DFT results

Crystal & Symmetry & Functional & Volume [Å3/atom] \\
\hline
RbCrV₂O₇ (rubidium chromium vanadium oxide) & P2/c & r²SCAN+rVV10 & 12 \\